{"formula": "Ga₂O₃ in the amorphous phase", "case": "mean spectrum of 32 random O atoms, defect-free model, absolute energies fixed by the experimental peak of ZnO, 1 eV broadening applied", "xc": "LAK with a full core hole on r2SCAN geometries", "remark": "such values missed their lab check; a learned potential made the glass", "leading-edge position of the O K-edge XAS at σ_abs = 0.25 Mb [eV]": 532.80, "absorption-weighted mean photon energy ⟨E⟩ at the O K edge from 528 to 548 eV [eV]": 538.93, "X-ray energy at which the O K-edge absorption has its only peak [eV]": 534.5}
{"formula": "amorphous In-Ga-Zn-O (In:Ga:Zn = 4:1:1)", "case": "O atom (neighbours Ga at 1.87 Å (which has 5 O), In at 2.08 Å (6 O), In at 2.14 Å (5 O); 2.56 Å from the defect) at an O vacancy (charge 0; the missing O was bonded to 3 In and 1 Zn; nearest metals In at 1.7 Å, In at 2.1 Å, Zn at 2.3 Å, In at 2.4 Å and Zn at 3.3 Å), broadening = 1 eV, energy calibrated to expt. ZnO peak", "xc": "LAK with a full core hole on r2SCAN geometries", "remark": "such values missed their lab check; a learned potential made the glass; it may ionize in a larger cell", "leading-edge position of the O K-edge XAS at σ_abs = 0.25 Mb [eV]": 532.18, "absorption-weighted mean photon energy ⟨E⟩ at the O K edge from 528 to 548 eV [eV]": 538.56, "X-ray absorption peak energy E_p (O K edge, 1st of 3 peaks) [eV]": 534.0, "O K-edge absorption peak energy (2nd of 3 peaks) [eV]": 535.8, "photon energy at the 3rd of 3 O K-edge absorption maxima [eV]": 546.3}
{"formula": "amorphous In-Ga-Zn-O (In:Ga:Zn = 4:2:3)", "case": "O atom (neighbours Zn at 2.02 Å (which has 5 O), In at 2.09 Å (4 O), In at 2.32 Å (5 O), In at 2.33 Å (5 O); 2.53 Å from the defect) at an O vacancy (charge +2; the missing O was bonded to 1 In, 1 Ga and 1 Zn; nearest metals Zn at 2.1 Å, Ga at 2.4 Å, In at 2.5 Å, In at 3.0 Å and Zn at 3.0 Å), broadening = 1 eV, energy calibrated to expt. ZnO peak", "xc": "LAK with a full core hole on r2SCAN geometries", "remark": "such values missed their lab check; a learned potential made the glass", "leading-edge position of the O K-edge XAS at σ_abs = 0.25 Mb [eV]": 530.56, "absorption-weighted mean photon energy ⟨E⟩ at the O K edge from 528 to 548 eV [eV]": 538.12, "X-ray absorption peak energy E_p (O K edge, 1st of 4 peaks) [eV]": 533.2, "O K-edge absorption peak energy (2nd of 4 peaks) [eV]": 537.4, "photon energy at the 3rd of 4 O K-edge absorption maxima [eV]": 542.4, "position of the 4th of 4 absorption peaks at the O K edge [eV]": 546.2}
{"formula": "InGaZnO₄ in the amorphous phase", "case": "O atom (neighbours Ga at 1.90 Å (which has 4 O), Zn at 2.05 Å (4 O), In at 2.16 Å (5 O), In at 2.30 Å (6 O)), melt-quench model no. 3, without defects, 1 eV smearing, energy calibration from the experimental ZnO peak position", "xc": "r2SCAN with half a core hole", "remark": "such values missed their lab check; a learned potential made the glass", "leading-edge position of the O K-edge XAS at σ_abs = 0.25 Mb [eV]": 531.97, "absorption-weighted mean photon energy ⟨E⟩ at the O K edge from 528 to 548 eV [eV]": 538.71, "X-ray absorption peak energy E_p (O K edge, 1st of 3 peaks) [eV]": 534.5, "O K-edge absorption peak energy (2nd of 3 peaks) [eV]": 539.9, "photon energy at the 3rd of 3 O K-edge absorption maxima [eV]": 545.1}
{"formula": "amorphous In-Ga-Zn-O (In:Ga:Zn = 5:1:6)", "case": "O atom (neighbours Ga at 1.83 Å (which has 4 O), In at 2.07 Å (5 O), In at 2.19 Å (6 O)), melt-quench model no. 2, without defects, 1 eV smearing, energy calibration from the experimental ZnO peak position", "xc": "r2SCAN with a full core hole", "remark": "such values missed their lab check; a learned potential made the glass", "leading-edge position of the O K-edge XAS at σ_abs = 0.25 Mb [eV]": 531.85, "absorption-weighted mean photon energy ⟨E⟩ at the O K edge from 528 to 548 eV [eV]": 538.31, "X-ray absorption peak energy E_p (O K edge, 1st of 2 peaks) [eV]": 533.7, "O K-edge absorption peak energy (2nd of 2 peaks) [eV]": 537.1}
{"formula": "amorphous In-Ga-Zn-O (In:Ga:Zn = 10:1:1)", "case": "O atom (neighbours In at 2.08 Å (which has 5 O), In at 2.20 Å (5 O), In at 2.27 Å (6 O)), melt-quench model no. 1, without defects, 1 eV smearing, energy calibration from the experimental ZnO peak position", "xc": "r2SCAN with a full core hole", "remark": "such values missed their lab check; a learned potential made the glass", "leading-edge position of the O K-edge XAS at σ_abs = 0.25 Mb [eV]": 531.03, "absorption-weighted mean photon energy ⟨E⟩ at the O K edge from 528 to 548 eV [eV]": 538.04, "X-ray absorption peak energy E_p (O K edge, 1st of 4 peaks) [eV]": 533.0, "O K-edge absorption peak energy (2nd of 4 peaks) [eV]": 538.1, "photon energy at the 3rd of 4 O K-edge absorption maxima [eV]": 543.6, "position of the 4th of 4 absorption peaks at the O K edge [eV]": 546.5}
{"formula": "amorphous In-Ga-Zn oxide (In:Ga:Zn = 5:1:3)", "case": "O atom (neighbours Zn at 2.02 Å (which has 4 O), Zn at 2.04 Å (4 O), In at 2.18 Å (5 O), In at 2.21 Å (6 O)), defect-free, quenched sample 3, 1 eV broadening, energy scale calibrated to ZnO's measured peak", "xc": "r2SCAN with half a core hole", "remark": "such values missed their lab check; a learned potential made the glass", "leading-edge position of the O K-edge XAS at σ_abs = 0.25 Mb [eV]": 531.34, "absorption-weighted mean photon energy ⟨E⟩ at the O K edge from 528 to 548 eV [eV]": 538.58, "X-ray absorption peak energy E_p (O K edge, 1st of 4 peaks) [eV]": 533.4, "O K-edge absorption peak energy (2nd of 4 peaks) [eV]": 535.5, "photon energy at the 3rd of 4 O K-edge absorption maxima [eV]": 538.7, "position of the 4th of 4 absorption peaks at the O K edge [eV]": 543.1}
{"formula": "amorphous In-Ga-Zn-O (In:Ga:Zn = 2:1:2)", "case": "O atom (neighbours Ga at 1.84 Å (which has 4 O), Ga at 1.88 Å (5 O), In at 2.38 Å (5 O)), melt-quench model no. 4, without defects, 1 eV smearing, energy calibration from the experimental ZnO peak position", "xc": "LAK with a full core hole on r2SCAN geometries", "remark": "such values missed their lab check; a learned potential made the glass", "leading-edge position of the O K-edge XAS at σ_abs = 0.25 Mb [eV]": 532.33, "absorption-weighted mean photon energy ⟨E⟩ at the O K edge from 528 to 548 eV [eV]": 538.32, "X-ray absorption peak energy E_p (O K edge, 1st of 2 peaks) [eV]": 533.8, "O K-edge absorption peak energy (2nd of 2 peaks) [eV]": 537.8}
{"formula": "amorphous In2O3", "case": "O atom (of a hydroxyl; neighbours In at 2.14 Å (which has 6 O), In at 2.17 Å (6 O), In at 2.20 Å (5 O); H at 1.044 Å; 1.04 Å from the defect) at interstitial H (charge +1; as a hydroxyl; nearest metals In at 2.5 Å, In at 2.6 Å, In at 2.7 Å, In at 2.7 Å and In at 2.7 Å), 1 eV broadening, energy scale calibrated to ZnO's measured peak", "xc": "r2SCAN with half a core hole", "remark": "such values missed their lab check; a learned potential made the glass", "leading-edge position of the O K-edge XAS at σ_abs = 0.25 Mb [eV]": 532.85, "absorption-weighted mean photon energy ⟨E⟩ at the O K edge from 528 to 548 eV [eV]": 540.37, "X-ray absorption peak energy E_p (O K edge, 1st of 3 peaks) [eV]": 534.4, "O K-edge absorption peak energy (2nd of 3 peaks) [eV]": 538.1, "photon energy at the 3rd of 3 O K-edge absorption maxima [eV]": 542.2}
{"formula": "amorphous In-Ga-Zn-O (In:Ga:Zn = 1:1:4)", "case": "O atom (neighbours Zn at 1.86 Å (which has 4 O), Zn at 1.89 Å (4 O), In at 2.08 Å (5 O)), melt-quench model no. 4, without defects, 1 eV smearing, energy calibration from the experimental ZnO peak position", "xc": "LAK with a full core hole on r2SCAN geometries", "remark": "such values missed their lab check; a learned potential made the glass", "leading-edge position of the O K-edge XAS at σ_abs = 0.25 Mb [eV]": 531.46, "absorption-weighted mean photon energy ⟨E⟩ at the O K edge from 528 to 548 eV [eV]": 538.36, "X-ray absorption peak energy E_p (O K edge, 1st of 3 peaks) [eV]": 534.7, "O K-edge absorption peak energy (2nd of 3 peaks) [eV]": 536.7, "photon energy at the 3rd of 3 O K-edge absorption maxima [eV]": 546.7}
{"formula": "amorphous In-Ga-Zn-O (In:Ga:Zn = 3:1:2)", "case": "O atom (neighbours In at 2.04 Å (which has 5 O), In at 2.07 Å (5 O), In at 2.08 Å (5 O)), melt-quench model no. 3, without defects, 1 eV smearing, energy calibration from the experimental ZnO peak position", "xc": "r2SCAN with half a core hole", "remark": "such values missed their lab check; a learned potential made the glass", "leading-edge position of the O K-edge XAS at σ_abs = 0.25 Mb [eV]": 531.41, "absorption-weighted mean photon energy ⟨E⟩ at the O K edge from 528 to 548 eV [eV]": 538.62, "X-ray absorption peak energy E_p (O K edge, 1st of 3 peaks) [eV]": 533.5, "O K-edge absorption peak energy (2nd of 3 peaks) [eV]": 536.5, "photon energy at the 3rd of 3 O K-edge absorption maxima [eV]": 546.5}
{"formula": "amorphous In-Ga-Zn-O (In:Ga:Zn = 1:1:2)", "case": "O atom (neighbours Ga at 1.82 Å (which has 4 O), Zn at 1.89 Å (3 O), In at 2.11 Å (6 O)), melt-quench model no. 4, without defects, 1 eV smearing, energy calibration from the experimental ZnO peak position", "xc": "r2SCAN with a full core hole", "remark": "such values missed their lab check; a learned potential made the glass", "leading-edge position of the O K-edge XAS at σ_abs = 0.25 Mb [eV]": 531.95, "absorption-weighted mean photon energy ⟨E⟩ at the O K edge from 528 to 548 eV [eV]": 538.72, "X-ray absorption peak energy E_p (O K edge, 1st of 3 peaks) [eV]": 533.7, "O K-edge absorption peak energy (2nd of 3 peaks) [eV]": 537.0, "photon energy at the 3rd of 3 O K-edge absorption maxima [eV]": 539.3}
{"formula": "amorphous In-Ga-Zn-O (In:Ga:Zn = 3:1:1)", "case": "O atom (of a hydroxyl; neighbours In at 2.13 Å (which has 6 O), In at 2.18 Å (6 O), In at 2.25 Å (6 O); H at 0.975 Å; 0.98 Å from the defect) at interstitial H (charge +1; as a hydroxyl; nearest metals In at 2.4 Å, In at 2.5 Å, In at 2.6 Å, Ga at 3.1 Å and In at 3.1 Å), broadening = 1 eV, energy calibrated to expt. ZnO peak", "xc": "r2SCAN with a full core hole", "remark": "such values missed their lab check; a learned potential made the glass", "leading-edge position of the O K-edge XAS at σ_abs = 0.25 Mb [eV]": 534.00, "absorption-weighted mean photon energy ⟨E⟩ at the O K edge from 528 to 548 eV [eV]": 539.43, "X-ray absorption peak energy E_p (O K edge, 1st of 2 peaks) [eV]": 536.1, "O K-edge absorption peak energy (2nd of 2 peaks) [eV]": 539.5}
{"formula": "amorphous In-Ga-Zn oxide (In:Ga:Zn = 1:3:2)", "case": "O atom (of a hydroxyl; neighbours Zn at 2.08 Å (which has 5 O), In at 2.27 Å (6 O), In at 2.32 Å (6 O); H at 0.971 Å; 0.97 Å from the defect) at interstitial H (charge +1; as a hydroxyl; nearest metals Zn at 2.4 Å, In at 2.5 Å, In at 2.8 Å, Ga at 2.9 Å and Zn at 2.9 Å), 1 eV broadening, energy scale calibrated to ZnO's measured peak", "xc": "r2SCAN with half a core hole", "remark": "such values missed their lab check; a learned potential made the glass", "leading-edge position of the O K-edge XAS at σ_abs = 0.25 Mb [eV]": 533.52, "absorption-weighted mean photon energy ⟨E⟩ at the O K edge from 528 to 548 eV [eV]": 539.73, "X-ray absorption peak energy E_p (O K edge, 1st of 3 peaks) [eV]": 535.3, "O K-edge absorption peak energy (2nd of 3 peaks) [eV]": 536.6, "photon energy at the 3rd of 3 O K-edge absorption maxima [eV]": 538.9}
{"formula": "amorphous In-Zn mixed oxide with a molar In-to-Zn ratio of 1:1", "case": "O atom (neighbours In at 2.07 Å (which has 5 O), Zn at 2.12 Å (4 O), In at 2.21 Å (6 O), In at 2.55 Å (5 O); 2.93 Å from the defect) at an O vacancy (charge +2; the missing O was bonded to 3 In; nearest metals In at 1.9 Å, In at 2.1 Å, In at 2.6 Å, Zn at 2.9 Å and Zn at 3.3 Å), broadening = 1 eV, energy calibrated to expt. ZnO peak", "xc": "r2SCAN with a full core hole", "remark": "such values missed their lab check; a learned potential made the glass", "leading-edge position of the O K-edge XAS at σ_abs = 0.25 Mb [eV]": 530.99, "absorption-weighted mean photon energy ⟨E⟩ at the O K edge from 528 to 548 eV [eV]": 537.86, "X-ray absorption peak energy E_p (O K edge, 1st of 2 peaks) [eV]": 533.9, "O K-edge absorption peak energy (2nd of 2 peaks) [eV]": 536.6}
{"formula": "amorphous In-Ga oxide (In:Ga = 3:1)", "case": "O atom (neighbours In at 2.06 Å (which has 5 O), In at 2.07 Å (6 O), In at 2.10 Å (6 O)), defect-free, quenched sample 4, 1 eV broadening, energy scale calibrated to ZnO's measured peak", "xc": "LAK with a full core hole on r2SCAN geometries", "remark": "such values missed their lab check; a learned potential made the glass", "leading-edge position of the O K-edge XAS at σ_abs = 0.25 Mb [eV]": 531.38, "absorption-weighted mean photon energy ⟨E⟩ at the O K edge from 528 to 548 eV [eV]": 538.22, "X-ray absorption peak energy E_p (O K edge, 1st of 2 peaks) [eV]": 533.3, "O K-edge absorption peak energy (2nd of 2 peaks) [eV]": 538.6}
{"formula": "amorphous In-Zn mixed oxide with a molar In-to-Zn ratio of 1:3", "case": "O atom (of a hydroxyl; neighbours Zn at 1.96 Å (which has 4 O), Zn at 2.10 Å (5 O), Zn at 2.13 Å (4 O); H at 0.981 Å; 0.98 Å from the defect) at interstitial H (charge +1; as a hydroxyl; nearest metals Zn at 2.5 Å, Zn at 2.5 Å, Zn at 2.6 Å, Zn at 2.6 Å and Zn at 2.6 Å), broadening = 1 eV, energy calibrated to expt. ZnO peak", "xc": "r2SCAN with half a core hole", "remark": "such values missed their lab check; a learned potential made the glass; includes a lasting rearrangement of the glass", "leading-edge position of the O K-edge XAS at σ_abs = 0.25 Mb [eV]": 533.81, "absorption-weighted mean photon energy ⟨E⟩ at the O K edge from 528 to 548 eV [eV]": 540.08, "X-ray absorption peak energy E_p (O K edge, 1st of 2 peaks) [eV]": 535.9, "O K-edge absorption peak energy (2nd of 2 peaks) [eV]": 539.7}
{"formula": "amorphous In-Ga-Zn oxide (In:Ga:Zn = 1:2:1)", "case": "O atom (neighbours Ga at 1.88 Å (which has 4 O), Ga at 1.94 Å (4 O), In at 2.16 Å (5 O), Zn at 2.29 Å (4 O); 2.33 Å from the defect) at an O vacancy (charge +2; the missing O was bonded to 2 Ga and 1 Zn; nearest metals Zn at 2.2 Å, Ga at 2.3 Å, Ga at 2.3 Å, Ga at 3.0 Å and Ga at 3.2 Å), 1 eV broadening, energy scale calibrated to ZnO's measured peak", "xc": "LAK with a full core hole on r2SCAN geometries", "remark": "such values missed their lab check; a learned potential made the glass", "leading-edge position of the O K-edge XAS at σ_abs = 0.25 Mb [eV]": 532.64, "absorption-weighted mean photon energy ⟨E⟩ at the O K edge from 528 to 548 eV [eV]": 538.27, "X-ray absorption peak energy E_p (O K edge, 1st of 2 peaks) [eV]": 534.9, "O K-edge absorption peak energy (2nd of 2 peaks) [eV]": 537.4}